{"formula": "Mg2SSe", "sg": "R3m", "xc": "HSE06@PBE", "calculated smallest direct gap [eV]": 3.660}